Calculated properties

HfZrO4 [Pc], Si at the Hf position paired with interstitial O, polar orthorhombic phase, Hf and Zr in alternate (001) planes, charge +2, at a 4-fold site of O, C1 symmetry, atom: the defect's O with the longer distance to its nearest O, with 1 O, 2 Hf and 1 Zr as neighbours; r2SCAN meta-GGA; largest eigenvalue of the on-site force-constant matrix (all other atoms held fixed): 27.3 eV/Å²; on-site force constant along the intermediate principal axis (all other atoms fixed): 11.5 eV/Å²; on-site force constant along the softest direction (all other atoms fixed): 9.42 eV/Å²